- Ta2MnFe (P4/mmm): DFT (PBEsol) lowest optical phonon frequency at Γ (imaginary shown as negative) 99.74 1/cm
- BeZnS2 (Pmn21): DFT (PBEsol) lowest optical phonon frequency at Γ (imaginary shown as negative) 83.64 1/cm, relative permittivity ε_r (electronic contribution, averaged over directions) 5.751, orientationally averaged refractive index in the long-wavelength limit 2.398
- Mg3PtAu2 (P4/mmm): DFT (PBEsol) lowest optical phonon frequency at Γ (imaginary shown as negative) 60.92 1/cm
- CaPd4In2 (I4/mcm): PET-OMat-S (machine-learned potential) lowest optical phonon frequency at Γ (imaginary shown as negative) 46.09 1/cm
- In5AlAs3Sb3 (Amm2): SevenNet-l3i5 (machine-learned potential) lowest optical phonon frequency at Γ (imaginary shown as negative) 12.38 1/cm
- Ba5Mg4In4 (C2/m): PET-OMAD-S (machine-learned potential) lowest optical phonon frequency at Γ (imaginary shown as negative) 31.41 1/cm
- Co2AlSi (Fm-3m): DFT (PBEsol) lowest optical phonon frequency at Γ (imaginary shown as negative) 237.1 1/cm
- VNi8 (I4/mmm): MACE-MPA-0 (machine-learned potential) lowest optical phonon frequency at Γ (imaginary shown as negative) 154.2 1/cm
- Nb3CN2 (Immm): PET-OMat-S (machine-learned potential) lowest optical phonon frequency at Γ (imaginary shown as negative) 128.0 1/cm
- Cs3RbNa2As2 (P3m1): DFT (PBEsol) lowest optical phonon frequency at Γ (imaginary shown as negative) 35.81 1/cm
- Ta3Cu2Al3 (P3m1): EAM (force field) lowest optical phonon frequency at Γ (imaginary shown as negative) 45.39 1/cm
- ZrAg2In (Fm-3m): DFT (PBEsol) lowest optical phonon frequency at Γ (imaginary shown as negative) 110.1 1/cm
- VPd3 (P63/mmc): MEAM (force field) lowest optical phonon frequency at Γ (imaginary shown as negative) 102.4 1/cm
- Th2NBiO (I-4m2): DFT (PBEsol) lowest optical phonon frequency at Γ (imaginary shown as negative) 68.07 1/cm
- W2Ga2Al7 (C2/m): DFT (PBEsol) lowest optical phonon frequency at Γ (imaginary shown as negative) 75.04 1/cm
- Ca3YHf2As6 (C2/m): MACE-MPA-0 (machine-learned potential) lowest optical phonon frequency at Γ (imaginary shown as negative) 70.87 1/cm
- TiIr2RhAl4 (R-3m): PET-OMat-S (machine-learned potential) (remark: not the ground state) lowest optical phonon frequency at Γ (imaginary shown as negative) 82.31 1/cm
- Ca2Au6Sb (P-3m1): DFT (PBEsol) lowest optical phonon frequency at Γ (imaginary shown as negative) 30.49 1/cm
- SrRuGe3 (I4mm): DFT (PBEsol) lowest optical phonon frequency at Γ (imaginary shown as negative) 102.2 1/cm
- Nb5Cr4Al (P4/mmm): SevenNet-0 (machine-learned potential) lowest optical phonon frequency at Γ (imaginary shown as negative) 23.33 1/cm
- Hf2FeCu (P4/mmm): PET-OMat-S (machine-learned potential) lowest optical phonon frequency at Γ (imaginary shown as negative) 77.23 1/cm
- In4GaP3As2 (Imm2): DFT (PBEsol) lowest optical phonon frequency at Γ (imaginary shown as negative) 47.67 1/cm
- Ni2GaS3 (Cc): MACE-MPA-0 (machine-learned potential) lowest optical phonon frequency at Γ (imaginary shown as negative) 67.62 1/cm
- BaIrSnGe (P4/nmm): PET-MAD-S 1.6 (machine-learned potential) lowest optical phonon frequency at Γ (imaginary shown as negative) -47.70 1/cm
- FePt5 (P-62m): MEAM (force field) lowest optical phonon frequency at Γ (imaginary shown as negative) 86.39 1/cm
- SrBeAsH (P3m1): SevenNet-0 (machine-learned potential) lowest optical phonon frequency at Γ (imaginary shown as negative) 104.7 1/cm
- AsSeCl (C2/m): PET-OMat-S+D3(BJ) (machine-learned potential) lowest optical phonon frequency at Γ (imaginary shown as negative) 63.60 1/cm
- Hf3ZrFe4 (P4/mmm): DFT (PBEsol) lowest optical phonon frequency at Γ (imaginary shown as negative) 54.96 1/cm
- LiTiFePt (F-43m): PET-OMat-S (machine-learned potential) lowest optical phonon frequency at Γ (imaginary shown as negative) 149.1 1/cm
- MnFeB2 (Amm2): PET-OMat-S (machine-learned potential) lowest optical phonon frequency at Γ (imaginary shown as negative) 254.0 1/cm
- La8Al2Ge (C2/m): DFT (PBEsol) lowest optical phonon frequency at Γ (imaginary shown as negative) 30.46 1/cm
- Sr4CaO5 (I4/m): DFT (PBEsol) lowest optical phonon frequency at Γ (imaginary shown as negative) 120.1 1/cm